compound, space group, system, functional, remark, result
beta-silicon nitride, -, +1% uniaxial strain along [1-100], GFN1-xTB (tight binding), -, "strain energy Es 0.820 meV per atom; σ (uniaxial, tension positive) 2.340 GPa"
W5Ti2, "Fmmm, no. 69", +1.5% uniaxial strain along [001], PET-MAD-S 1.6 (machine-learned potential), -, "strain energy Es 2.342 meV per atom; σ (uniaxial, tension positive) 3.131 GPa"
Cu2HgSnSe4, I-4, +1% biaxial strain in the (001) plane, PBEsol+D3(BJ), -, "strain energy Es 0.715 meV per atom; average in-plane normal stress (+ tensile, − compressive) 0.468 GPa"
ordered In0.25Ga0.5Al0.25Sb, "Pmm2, no. 25", "-1.5% uniaxial strain along [100], other dimensions held", DFT-r2SCAN, -, "strain energy Es 2.104 meV per atom; σ (uniaxial, tension positive) -1.503 GPa"
ordered Cd0.75Hg0.25S0.5Se0.5, "Pmm2, no. 25", -0.75% biaxial strain in the (100) plane, Stillinger-Weber (force field), -, "strain energy Es 1.039 meV per atom; average in-plane normal stress (+ tensile, − compressive) -0.864 GPa"
ordered Hf0.5Ti0.5S3, -, "two-dimensional structure, -2% biaxial strain in its plane", DFT-PBEsol, -, strain energy Es 8.576 meV per atom; mean in-plane stress (σxx + σyy)/2 (negative in compression) -3.019 N/m
ordered Ge0.25Si0.75O2, "C2, no. 5", -0.8% uniaxial strain along [100], rigid-ion Morse (force field), -, "strain energy Es 0.130 meV per atom; σ (uniaxial, tension positive) -0.351 GPa"
Ti3MoN2, Imm2, -1% biaxial strain in the (100) plane, DFT-PBEsol, -, "strain energy Es 2.304 meV per atom; average in-plane normal stress (+ tensile, − compressive) -2.997 GPa"
HgCdAsI, "R3m, no. 160", -2% biaxial strain in the (0001) plane, DFT (LDA), -, "strain energy Es 9.338 meV per atom; average in-plane normal stress (+ tensile, − compressive) -2.405 GPa"
ordered W0.75Mo0.25O3, "I4mm, no. 107", -2% biaxial strain in the (001) plane, PET-OMAD-S (machine-learned potential), -, "strain energy Es 14.12 meV per atom; average in-plane normal stress (+ tensile, − compressive) -7.900 GPa"
ordered Al0.125In0.125Ga0.75Sb, "F-43m, no. 216", "+3% biaxial strain in the (110) plane, other dimensions held", DFT-PBE, -, "strain energy Es 16.76 meV per atom; average in-plane normal stress (+ tensile, − compressive) 2.804 GPa"
ordered Hf0.25Zr0.5Ti0.25O2, "Pm, no. 6", -1.5% biaxial strain in the (100) plane, DFT-PBEsol, -, "strain energy Es 6.270 meV per atom; average in-plane normal stress (+ tensile, − compressive) -5.772 GPa"
ScSb3Se2Te4, -, "two-dimensional structure, +1.2% uniaxial strain in its plane, at right angles to a shortest lattice vector", PET-OMAD-S+D3(BJ) (machine-learned potential), -, strain energy Es 0.608 meV per atom; uniaxial stress (tension positive) 0.567 N/m
PbSi5C3Ge3, "P3m1, no. 156", "+2.25% uniaxial strain along [1-100], other dimensions held", MACE-MPA-0 (machine-learned potential), -, "strain energy Es 3.530 meV per atom; σ (uniaxial, tension positive) 2.897 GPa"
HfY2GeO7, "Cm, no. 8", +0.8% uniaxial strain along [010], SevenNet-0 (machine-learned potential), -, "strain energy Es 0.180 meV per atom; σ (uniaxial, tension positive) 0.469 GPa"
ordered Sr0.5Ca0.5O, "R-3m, no. 166", "+2.4% uniaxial strain along [0001], other dimensions held", DFT (LDA), -, "strain energy Es 5.588 meV per atom; σ (uniaxial, tension positive) 5.060 GPa"
ordered In0.5Al0.5N, "P3m1, no. 156", +1% biaxial strain in the (0001) plane, revPBE, -, "strain energy Es 2.322 meV per atom; average in-plane normal stress (+ tensile, − compressive) 2.658 GPa"
ZrTaW4N6, P3m1, +1.5% biaxial strain in the (0001) plane, DFT-PBEsol, doubtful, strain energy Es 8.299 meV per atom
δ-molybdenum mononitride, "P63mc, no. 186", "+2% biaxial strain in the (0001) plane, other dimensions held", PET-OMAD-S (machine-learned potential), -, "strain energy Es 16.38 meV per atom; average in-plane normal stress (+ tensile, − compressive) 12.77 GPa"
ZnPbSSe, "P3m1, no. 156", +3% uniaxial strain along [0001], DFT (LDA), -, "strain energy Es 1.038 meV per atom; σ (uniaxial, tension positive) 0.437 GPa"
ordered Mg0.5Zn0.5Se, "P3m1, no. 156", +2.25% uniaxial strain along [0001], SevenNet-l3i5 (machine-learned potential), -, "strain energy Es 2.824 meV per atom; σ (uniaxial, tension positive) 1.612 GPa"
cubic aluminum antimonide, -, "+3% biaxial strain in the (001) plane, other dimensions held", DFT (LDA), -, "strain energy Es 18.41 meV per atom; average in-plane normal stress (+ tensile, − compressive) 3.293 GPa"
Ruddlesden-Popper Mo2Sr3O7, -, +1% biaxial strain in the (001) plane, RPBE, doubtful, strain energy Es 2.011 meV per atom
β-quartz silica, -, +3% uniaxial strain along [0001], DFT-r2SCAN, -, "strain energy Es 4.070 meV per atom; σ (uniaxial, tension positive) 3.395 GPa"